Computed values

| crystal | space group | system | theory | remark | result |
|---|---|---|---|---|---|
| Na3In5F12 (sodium indium fluoride) | Im-3 | wavelength: 633, thickness: 10 | r²SCAN+rVV10, from the optical spectrum | - | free-carrier plasma energy 2.43 eV |
| O4 P1 Rb3 | Pnma | - | DFT-r2SCAN | - | formation energy from the elements -2.36 eV per atom |
| Bi6UO12 | R-3 | temperature: 900, bands: hse06, carriers: electrons, doping: 19 | perturbation theory (r²SCAN) | - | optical dielectric constant (AMSET input) 5.5 |
| MgSc3N4 (magnesium scandium nitride) | Pm-3m | - | DFT-r2SCAN | - | root mean square Fermi velocity 3.08 10⁵ m/s; Drude plasma frequency for E ∥ a 3.19 eV; b-axis plasma energy ħω_p 3.19 eV; ωp (E ∥ c) 3.19 eV |
| SrAl2As2 (strontium aluminum arsenide) | P6_3/mmc | - | DFT-r2SCAN | - | shear modulus of elasticity 43 GPa; Young's modulus 104 GPa |
| intermetallic Ru2NbIn | Fm-3m | temperature: 300, mass of: Nb, mass: 50.9 | Boltzmann equation in r²SCAN+rVV10, with Nb's mass set to 50.9 | without scattering by electrons | orientation-averaged phonon thermal conductivity at 300 K from the Boltzmann transport equation using r²SCAN and a modified mass for one element 18.86 W/(m·K); lattice thermal conductivity along the most conductive direction at 300 K (BTE, r2SCAN, atomic mass of one element changed) 18.86 W/(m·K); smallest principal component of the lattice thermal conductivity tensor at 300 K from the Boltzmann transport equation with r²SCAN and a modified mass for one element 18.86 W/(m·K); κ_lat anisotropy ratio (max/min) at 300 K from the r2SCAN phonon BTE with mass substitution on a single element 1.00; mean phonon thermal conductivity of the isotopically pure crystal at 300 K from the Boltzmann transport equation in r2SCAN, with the mass of one element altered 20.88 W/(m·K); κph,a (300 K, r2SCAN BTE, modified mass for one atomic species) 18.86 W/(m·K) |
| F2 O1 S1 | P2_1/c | (011) face | r²SCAN+rVV10 | - | surface energy σ 0.15 J/m2 |
| PbBrCl | Pnma | - | DFT-r2SCAN | - | bulk modulus K 27 GPa |